First-principles data

With r2SCAN+rVV10, we obtain for one cesium atom on a free-standing, defect-free hexagonal BN monolayer (TS for passing through the sheet) a sheet distortion energy (E_dist) of 14.20 eV.
Calculations on a Ga atom (with a share of the trapped electrons; neighbours O at 1.86, 1.89 and 2.14 Å; nearest metal Zn at 2.49 Å; 1.63 Å from the defect) at an O vacancy (charge 0; the missing O was bonded to 1 In, 1 Ga and 2 Zn; nearest metals Ga at 1.6 Å, Zn at 1.9 Å, Zn at 2.5 Å, In at 2.5 Å and Ga at 3.5 Å) in amorphous InGaZnO4 generated with a cooling rate of 3 K/ps with LAK ΔSCF on r2SCAN geometries (remark: not checked against measurements; a learned potential made the glass) yield a Ga 2p core-level shift (CLS) from the mean Ga binding energy in the pristine film of -0.93 eV.
Calculations on an F atom (bonded to Ru of the surface) of intact adsorbed ClF3 on Ru(0001) with a quarter monolayer of atomic oxygen adsorbed at hcp hollows in a (2×2) arrangement (adsorbate coverage of 0.99 per nm²) with r2SCAN+rVV10 (remark: partly dissociated, with a bond stretched by over 18%; at best metastable, as a reacted form is lower) yield a length of the F-Ru bond to the substrate of 2.05 angstrom and a perpendicular height above the outermost heavy atom of the adsorbate-free substrate of 0.8 angstrom.
With r2SCAN+rVV10, we obtain for 6-atom Al cluster on the Cu(111) surface (most stable structure located, not reacted with the substrate) (remark: this method missed its lab check; a larger cell may hold a lower, longer shape) a cluster binding energy per atom vs. separated adatoms on the surface (positive = bound) of 0.51 eV, a dissociation energy for loss of one atom as an isolated adatom of 0.82 eV, an E/atom above the bulk metal of -0.10 eV, an average binding energy per atom of the supported cluster, free-atom reference (positive = bound) of 3.84 eV, a splitting energy into 4-atom + 2-atom adsorbed clusters of 1.41 eV and a splitting energy into 3-atom + 3-atom adsorbed clusters of 1.43 eV.